Calculated properties

Mo (bcc) sigma-5 (310)[001] symmetric tilt boundary containing Sc (substitutional at the most open Mo site, one solute per 0.78 nm²) was studied in r2SCAN (remark: this method missed its lab check), where its E_seg vs. substitutional solute in bulk Mo (E_seg < 0: segregation favored) equals -0.34 eV.